crystal  space group  system  observed  theory  remark  result
CuCoCa2N2  Pmmm, orthorhombic  -  -  HSE06 hybrid DFT  -  calculated band gap 1.38 eV
Bi2MgO4  C2/m, monoclinic  in the unit cell of CdBi2O4  -  HISS  doubtful  mean electron mass 0.52 electron masses
InSbSeTe2  C2, monoclinic  in the unit cell of BiSbSeTe2  -  r2SCAN meta-GGA  doubtful: the gap is so narrow that the bands may be crossed or inverted  calculated smallest direct gap 0.243 eV
Ru5Cu3Ni  Imm2, orthorhombic  -  -  r2SCAN meta-GGA  -  volume 12.6 Å³ per atom
Al3Ga3As2Sb4  P3m1, trigonal  -  -  PET-OMAD-S (machine-learned potential)  -  energy of formation -0.15 eV per atom
CuGdSTe  R-3m, rhombohedral  +1% [0001] uniaxial strain  -  EV93  -  net moment 1.75 μB per atom
Ge2Si3C2  R3m, rhombohedral  -  -  r2SCAN+rVV10  doubtful: it includes the strain energy of another functional's geometry  energy of formation 0.39 eV per atom
C8H9N3O2Se2  P-1  -  -  DFT-LDA  -  volume 10.0 Å³ per atom
B2 MnPd  Pm-3m  -2.4% biaxial strain in the (001) plane  unstrained MnPd (P4/mmm): band gap 0 eV (metallic, no gap)  WC  not the ground state  calculated band gap 0.00 eV
C5N4  R3c, rhombohedral  (11-20) biaxial strain, ε_∥ = +3%, ε_⊥ = 0  -  PBEsol+D3(BJ)  doubtful  hole mass (harmonic mean over directions) 3.559 m_e
4H-ZnS  -  -3% [1-100] uniaxial strain  -  Stillinger-Weber (force field)  -  energy relative to the unstrained cell 4.062 meV/atom; uniaxial stress, positive in tension -2.340 GPa
Pb2SeTe  -  nanosheet, in the unit cell of Sn2SeTe  -  r2SCAN meta-GGA  doubtful  ionization potential 4.36 eV
RhIr5Ta2  Amm2, orthorhombic  -  -  optB88-vdW  doubtful: it includes the strain energy of another functional's geometry  energy of formation -0.66 eV per atom
Sr2Zn4Ga3Sn  P-4m2  -  -  r2SCAN meta-GGA  -  energy of formation -0.39 eV per atom
MgPb3S4  C2/m  +2% biaxial strain in the (001) plane, other dimensions held  -  DFT (PBEsol)  -  hole mass (harmonic mean over directions) 0.236 m_e; energy relative to the unstrained cell 7.721 meV/atom; mean in-plane stress, positive in tension 2.539 GPa
Li2Cd2PSb  R3m  -  -  DFT (PBEsol)  -  lattice constant a 4.486 Å; lattice constant c 21.98 Å; density 5.092 g/cm³; mean distance to the nearest neighbour 2.665 Å
Si6H14O5  C2, monoclinic  P = 3 GPa  -  HISS  doubtful  hole mass (harmonic mean over directions) 1.875 m_e
WIr2Co  Ama2  -  -  HSEsol+SOC  -  calculated band gap 0.00 eV
Ga2PdPt3Y2  P3m1, trigonal  -  -  DFT (PBEsol)  -  volume 18.2 Å³ per atom
ReMgS4  Cmmm, orthorhombic  -  -  r2SCAN meta-GGA  -  density 4.649 g/cm³; mean distance to the nearest neighbour 2.363 Å; lattice constant a 8.086 Å; lattice constant b 8.406 Å; lattice constant c 3.560 Å; mean distance from the Mg site to its 6 nearest neighbours 2.529 Å
Cu4Ag3Co  P2/m, monoclinic  -  -  HSE06 hybrid DFT  doubtful: it includes the strain energy of another functional's geometry  energy of formation 0.13 eV per atom
SrGe2I6  C2/m  -  -  r2SCAN+rVV10  -  mean electron mass 0.47 electron masses
YF3  Pmmn, orthorhombic  -  -  HSE06 hybrid DFT  doubtful  mean electron mass 2.53 electron masses
Cd4RbP2Sb  R-3m, rhombohedral  -  -  HSE06 hybrid DFT  -  calculated smallest direct gap 0.307 eV
CoRu4V5  P4/mmm, tetragonal  under biaxial strain of -0.75% in the (001) plane  -  r2SCAN meta-GGA  -  strain normal to the (001) plane 0.868 %
AlGa2P2As  Pmm2, orthorhombic  -  -  PET-MAD-S 1.6 (machine-learned potential)  without LO-TO splitting  top optical phonon 454 cm⁻¹
Zn5Hg2S5Se2  R3m, rhombohedral  under biaxial strain of +0.8% in the (0001) plane  -  HSE06 hybrid DFT  -  calculated band gap 1.72 eV
Ni5Si3  Cmmm  -  -  PET-OMat-S (machine-learned potential)  -  energy of formation -0.48 eV per atom
CoFeLa6C8  P-1, triclinic  -  -  BEEF-vdW  doubtful: it includes the strain energy of another functional's geometry  energy of formation -0.28 eV per atom
Ga2NiRu2  I4mm, tetragonal  -  -  r2SCAN meta-GGA  -  density of states within about 0.2 eV of the Fermi level 1.153 states/eV per atom
BeZn3Se4  P-43m  +3% uniaxial strain along [001]  -  DD-r2SCANH  -  calculated smallest direct gap 3.261 eV
Sn4CdTe5  I4  on the lattice of Sn4GeTe5  -  HSE06 hybrid DFT  -  density of states within about 0.2 eV of the Fermi level 0.080 states/eV per atom